Simulation summary

formula & symmetry & method & result \\
\hline
monoclinic InHTe & C2/m, no. 12 & r²SCAN+rVV10 & volumetric mass density 4.66 g/cm³ \\
rhombohedral Fe3Ge2 & R-3m, no. 166 & r2SCAN & single-crystal elastic constant C11 250 GPa; single-crystal elastic constant C12 75.4 GPa; single-crystal elastic constant C13 55.9 GPa; single-crystal elastic constant C33 238 GPa; single-crystal elastic constant C44 45.3 GPa; single-crystal elastic constant C14 -18.0 GPa \\